Simulation summary

r²SCAN gives In3Al2AsSb4 in R3m (at p = 4.5 GPa) a change in volume of -7.271 %.
r²SCAN predicts that Rh2In3 in P-3m1 (at p = 8 GPa) has a change in volume of -5.267 %.
r²SCAN gives Bi2O2Se in I4/mmm (at 2.5 GPa) a change in volume of -2.710 %.
r²SCAN gives Sr2TiRuO6 in I4/m (at p = 5 GPa) a change in volume of -2.471 %.
r²SCAN gives CaAl2Si2-type BaCd2As2 (at p = 1 GPa) a change in volume of -1.888 %.
HSE gives Zr2N2Se in P63/mmc (at p = 8 GPa) a change in volume of -4.355 %.
r²SCAN predicts that GeSi5 in I-4m2 (at p = 2 GPa) has a change in volume of -2.036 %.
GGA-PBEsol predicts that GdYIr3Ga in R3m (at p = 4 GPa) has a change in volume of -2.123 %.
r²SCAN predicts that Nb2Mo3 in R-3m (at p = 4 GPa) has a change in volume of -1.675 %.
r²SCAN predicts that Ga2Al3N3P2 in R3m (at 7.5 GPa) has a change in volume of -5.069 %.
r²SCAN gives ZrSiC2 in P3m1 (at p = 5 GPa) a change in volume of -2.828 %.
HSE gives BeCN2 in I-4m2 (at p = 10 GPa) a change in volume of -7.491 %.
r²SCAN gives LaYV2O8 in I-4m2 (at p = 12 GPa) a change in volume of -7.612 %.
r2SCAN+D3(BJ) predicts that V3S2 in I4/mmm (at p = 1.5 GPa) has a change in volume of -2.200 %.
r²SCAN gives ordered In0.2Al0.8N in R-3m (at p = 8 GPa) a change in volume of -2.921 %.
r²SCAN predicts that TiSiC2 in P-4m2 (at p = 6 GPa) has a change in volume of -2.901 %.
r²SCAN gives PbSe2 in I4/mcm (at p = 1 GPa) a change in volume of -1.879 %.
r²SCAN gives AlB4N5 in R3m (at 15 GPa) a change in volume of -4.139 %.
r²SCAN predicts that NaBaAgSnS4 in I-4 (at p = 3 GPa) has a change in volume of -6.512 %.
r²SCAN gives K2CdSnS4 in I-4 (at p = 1 GPa) a change in volume of -4.194 %.
r2SCAN+rVV10 gives TlF in P4/nmm (at 1.5 GPa) a change in volume of -4.957 %.
HSE06+D3 predicts that ZrSnSSe3 in P3m1 (at p = 2 GPa) has a change in volume of -7.071 %.
r²SCAN predicts that K2TlVSe4 in I-42m (at p = 1.5 GPa) has a change in volume of -6.462 %.
r²SCAN predicts that Mo2N in R-3m (at p = 4 GPa) has a change in volume of -1.187 %.